DFT results

| compound | system | theory | remark | formation energy (against CH4(g) and H2(g)) [eV] |
|---|---|---|---|---|
| ring-C6 adsorbed on Ru(10-15) | ring-C6: a ring of bare carbon atoms | rev-vdW-DF2 | this method missed its lab check | 9.24 |